r2SCAN meta-GGA predicts that CuAl3 (11-20) [R-3m] (4.2-Å-thick slab) has a surface energy of 1.2 J/m2. PBEsol+DMFT predicts that Ti2Mo5 (0001) [R-3m] (12.7-Å-thick slab) has a largest lasting moment of a d shell in the paramagnet of 0.155 μB, a largest instantaneous moment of a d shell of 1.806 μB and a mass enhancement of the quasiparticles of 1.138. r2SCAN meta-GGA gives HfNb3CN2 (010) [Imm2] (11.1-Å-thick slab) a surface energy of 1.7 J/m2. HISS gives CsScCdBr6 (11-20) [P312] (10.5-Å-thick slab) (remark: doubtful: it includes the strain energy of another functional's geometry) a surface energy of 0.2 J/m2. HSE06 hybrid DFT gives La4N2O (11-20) [R-3m] (5.4-Å-thick slab) a density of states within about 0.2 eV of the Fermi level of 0.549 states/eV per atom. r²SCAN+D3(BJ) gives a v(S)^{×} center (site 2 of 4) in AgPS4 [P-1] (36-site supercell) (remark: doubtful: the moment doesn't fit the electron count, so bands are partly filled on this k-mesh) a net spin moment of the cell of 1 μB and a largest spin moment on one atom of 0.117 μB. r2SCAN meta-GGA predicts that zinc metagermanate (100) [Pnma] (5.1-Å-thick slab) has an electron affinity of 4.6 eV. r2SCAN meta-GGA gives AgAuAl2O4 [P-6m2] a calculated widest gap near the Fermi level of 0.764 eV and a calculated gap between filled and empty levels of 0.764 eV. HSE06 hybrid DFT gives ScNbC2 [P63/mmc] (remark: doubtful: it includes the strain energy of another functional's geometry) a formation energy of -0.6 eV/atom. r²SCAN+SOC gives Ti2WMoS8 [Pmm2] a density of states within about 0.4 eV of the Fermi level of 0.496 states/eV per atom. vdW-DF2 gives an In(Pd) center (10-fold site) in Hf2VPd2Ni2As4 [Pm] (sublattice concentration 1/6) (remark: doubtful: it includes the strain energy of another functional's geometry) a substitution energy of 2.2 eV. r2SCAN meta-GGA predicts that Hf4Nb3C7 [C2/m] has a formation energy of -1.0 eV/atom.